First-principles data

At the r2SCAN+rVV10 level, Mg-substituted wurtzite ZnO (4.17% cation-site substitution) (zero stress, single Zn46Mg2O48 SQS, homogeneous polarization switching via the nonpolar h-BN-like phase) (remark: not checked against measurements) shows a ferroelectric switching energy barrier of 99.9 meV per formula unit and a total energy change on polarization reversal with the dopant configuration frozen of 0.0 meV per formula unit.